amorphous InGaZnO4 with 6.9 OH per nm², surface Ga atom (bonded to 5 O; 1.8 Å below the surface's top heavy atom)
functional: r²SCAN on r²SCAN+rVV10 geometries
remark: one small patch, and a learned potential made the glass; the surface is metastable, as it has a lower form
Bader charge of Ga (ground state): 1.94 e
Bader charge of Ga (with the core hole, counting its charge): 2.33 e

monoclinic Ga₂O₃, O vacancy neighboring a H interstitial, charge +1, on the O site with 3 Ga at 1.84 to 1.94 Å, atom: Ga with 1 H at 1.62 Å and 3 O at 1.84 to 1.86 Å, 1.6 Å from the defect
functional: r2SCAN meta-GGA
remark: the H fills the vacancy
Bader charge of Ga (ground state): 1.74 e
change in the Bader charge of Ga (from the perfect crystal): -0.17 e

wurtzite GaN (P63mc), interstitial H next to interstitial H, charge 0, atom: Ga with 4 N at 1.93 to 1.99 Å, 1.9 Å from the defect
functional: r2SCAN meta-GGA
Bader charge of Ga (ground state): 1.63 e
change in the Bader charge of Ga (from the perfect crystal): 0.02 e